DFT results

gas-phase ion-pair formation e⁻ + SnH3(NEt2) → SnH3⁻ + NEt2⁺ (rearranged) + e⁻ by PBE0-D3(BJ)//ωB97X-D3(BJ) (remark: not checked against measurements) -> thermodynamic threshold (T = 0 K) 5.71 eV
electron-attachment-induced fragmentation of vapor-phase AsO2Br into AsO2⁻ and neutral Br by CCSD(T)//ωB97X-D3(BJ) (remark: not checked against measurements) -> thermodynamic threshold (T = 0 K) -1.44 eV
gas-phase dissociative ionization e⁻ + Ta(O)H(OiPr)2 → TaO(OiPr)2⁺ + H + 2 e⁻ by r2SCAN-D4//ωB97X-D3(BJ) (remark: not checked against measurements) -> thermodynamic threshold (T = 0 K) 10.34 eV
the gas-phase dissociative ionization e⁻ + GeCl2(SMe2) → GeCl(SMe2)⁺ + Cl + 2 e⁻ by B2GP-PLYP-D3(BJ)//ωB97X-D3(BJ) (remark: not checked against measurements) -> thermodynamic threshold (T = 0 K) 10.24 eV
electron-attachment-induced fragmentation of vapor-phase OsBr3 into OsBr2⁻ and neutral Br by r2SCAN-D4//ωB97X-D3(BJ) (remark: not checked against measurements) -> thermodynamic threshold (T = 0 K) 0.19 eV
the gas-phase dissociative electron attachment e⁻ + GaHF → GaH⁻ + F by B2GP-PLYP-D3(BJ)//ωB97X-D3(BJ) (remark: not checked against measurements) -> thermodynamic threshold (T = 0 K) 3.99 eV
the gas-phase dissociative ionization e⁻ + Ti(OiPr) → Ti⁺ + OiPr + 2 e⁻ by CCSD(T)//ωB97X-D3(BJ) (remark: not checked against measurements; a ground state's spin is unsure) -> thermodynamic threshold (T = 0 K) 11.09 eV
the gas-phase ion-pair formation e⁻ + PbOCl → PbO⁺ + Cl⁻ + e⁻ by B2GP-PLYP-D3(BJ)//ωB97X-D3(BJ) (remark: not checked against measurements) -> thermodynamic threshold (T = 0 K) 7.49 eV
electron-attachment-induced fragmentation of vapor-phase CF2BrI into CF2Br⁻ and neutral I by PBE0-D3(BJ)//ωB97X-D3(BJ) (remark: not checked against measurements) -> thermodynamic threshold (T = 0 K) -0.06 eV
Rh⁺ + NH2⁻ ion-pair channel in electron collisions with gas-phase Rh(NH2) by ωB97M-V//ωB97X-D3(BJ) (remark: not checked against measurements; an atom's spin-orbit lowering may be too small) -> thermodynamic threshold (T = 0 K) 9.17 eV
the gas-phase dissociative electron attachment e⁻ + AlCl3(py) → AlCl2(py) + Cl⁻, py: pyridine by PBE0-D3(BJ)//ωB97X-D3(BJ) (remark: not checked against measurements) -> thermodynamic threshold (T = 0 K) 1.69 eV
gas-phase dissociative electron attachment e⁻ + IrMeCl → IrMe⁻ + Cl by PBE0-D3(BJ)//ωB97X-D3(BJ) (remark: not checked against measurements; a ground state's spin is unsure) -> thermodynamic threshold (T = 0 K) 2.33 eV
electron-induced dipolar dissociation of gaseous SiH2ClI into I⁻ and SiH2Cl⁺ by B2GP-PLYP-D3(BJ)//ωB97X-D3(BJ) (remark: not checked against measurements) -> thermodynamic threshold (T = 0 K) 8.04 eV
gas-phase dissociative ionization e⁻ + InCl2(NMe3) → InCl(NMe3)⁺ + Cl + 2 e⁻ by B2GP-PLYP-D3(BJ)//ωB97X-D3(BJ) (remark: not checked against measurements) -> thermodynamic threshold (T = 0 K) 10.09 eV
e + ClF3 → F + ClF2+ + 2e (dissociative ionization, gas phase) by r2SCAN-D4//ωB97X-D3(BJ) (remark: not checked against measurements) -> thermodynamic threshold (T = 0 K) 13.03 eV
dissociative electron attachment to gas-phase HCO yielding H⁻ and CO by PBE0-D3(BJ)//ωB97X-D3(BJ) (remark: not checked against measurements) -> thermodynamic threshold (T = 0 K) 0.28 eV